Calculated properties

Q: What does transition-state theory on r²SCAN+rVV10 give for the reaction C2H5O* + H2O → EtOH + OH* at a full inhibitor layer of ethanol (bound by EtOH + OH* → C2H5O* + H2O; 3.4 per nm²) on amorphous SiO<sub>2</sub> with 4.1 OH per 100 Å² of surface (1.45 nm² cell, gas at 10 Pa) (remark: this method missed its lab check on layers' densities and losses; one patch of a glass that a learned potential made; the slab has a lower form)?
A: The Arrhenius activation energy for desorption of the gaseous product at 250 °C is 0.48 eV, the log10 of the product desorption prefactor in s⁻¹ (250 °C) is 16.2 and the log10 of the first-order rate constant for desorption of the gaseous product in s⁻¹ at 250 °C is 11.6.